crystal & system & functional & remark & reaction energy (each species adsorbed separately) [eV] \\
\hline
CH3CH2I(ads) → C2H5(ads) + I(ads) on Ir(111) at a CO precoverage of 7.8 nm⁻² & lateral cell area: 1.03 nm² & r²SCAN+rVV10//rev-vdW-DF2 & not checked against measurements; the layer rearranges into a higher form than its reference, and a lower one may exist & -0.95 \\